Computed values

Calculations on AlAcO₃ [#221] with r2SCAN with independent particles and HSE06's gap yield an Abbe number of 60.8.

Calculations on BaGa2H2 [P-3m1] with r2SCAN+rVV10 yield a net magnetization of 0.00 μB/atom.

With a calculation of the electrons' pair interaction (RPA screening on LDA's bands), we obtain for Tc₃Re [#221] a Coulomb parameter μ of 0.35.

With r2SCAN+rVV10, we obtain for BaNO₂I [#62] a V/N of 23.0 A^3/atom.

Calculations on Pb₄SBr₆ [#44] with r2SCAN+rVV10 yield a net magnetization of 0.00 μB/atom.

With r2SCAN, of the electrons alone, at long wavelengths, we obtain for CdHgS₂ [#15] a birefringence of 0.260 and an index of refraction (n) of 2.625.

With DFT-r2SCAN, we obtain for TaLi₅O₅ [#12] a high-frequency dielectric constant ε∞ (r2SCAN) of 3.39.

Experimentally, BiPdTe (michenerite, P213) has a density of 10 g/cm³ (X-ray density, approximate). Calculations on BiPdTe [P3m1] with r2SCAN+rVV10 yield a density of 9.62 g/cc, an energy relative to the most stable decomposition products of 57 meV per atom, an energy of cohesion of 3.47 eV/atom and a density of states at the Fermi level of 0.46 per eV per atom.

With DFT-r2SCAN, we obtain for ZnBaO₂ [#122] (remark: without LO-TO splitting) a maximum zone-center phonon frequency (no LO-TO splitting) of 556 cm-1.

Calculations on Ga₂BaGeS₆ [#1] with r2SCAN+rVV10 yield a lowest optical phonon frequency at Γ of 59 cm-1, a wavenumber of the highest vibrational mode at the Brillouin zone center with TO–LO splitting of 422 cm-1 and a mean polar phonon frequency of 79 cm-1.

Calculations on K2Pd(OH)6 [R-3] with r2SCAN+rVV10 yield a heat of formation of -1.21 eV/atom.

With DFT-HSE06, we obtain for CaRbI₃ [#221] a calculated Eg^dir of 4.74 eV.

Calculations on In₄CdRb₂As [#59] with DFT-PBEsol yield a calculated VBM–CBM gap of 0.00 eV.

With r2SCAN, of the electrons alone, at long wavelengths, we obtain for CaLi₂GeO₄ [#31] an index of refraction (n) of 1.735 and a birefringence of 0.021.

Calculations on WS2 [R-3m] with r2SCAN+D4 yield a net magnetization of 0.00 μB/atom.

Calculations on Ni₃Rb₂Se₄ [#69] with r2SCAN+rVV10 (remark: without LO-TO splitting) yield a maximum zone-center phonon frequency (no LO-TO splitting) of 306 cm-1.